Computed values

| Compound | Symmetry | Theory | Result |
|---|---|---|---|
| Li2TlPSe4 | I-42m | r2SCAN+rVV10 | dE_g/dP -6.5 meV/GPa; theoretical V(dE_g/dV) 0.19 eV; theoretical hydrostatic deformation potential of the lowest direct gap (dE/d ln V) 0.96 eV; modulus of hydrostatic compression 28.7 GPa |
| sodium barium silver hydride NaBa<sub>2</sub>AgH<sub>6</sub> | Fm-3m, #225 | r2SCAN | E<sub>form</sub> -0.39 eV atom⁻¹ |
| IrB3 | P63/mmc | r2SCAN | reflectance at 450 nm 31 %; reflectance at 550 nm 41 %; reflectance at 633 nm 49 %; reflectance at 650 nm 50 % |
| double perovskite NaBa<sub>2</sub>IO<sub>6</sub> | - | r2SCAN | average QTAIM atomic volume of Na 7.3 Å^3; average QTAIM atomic volume of Ba 22.9 Å^3; average QTAIM atomic volume of I 8.1 Å^3; average QTAIM atomic volume of O 14.0 Å^3 |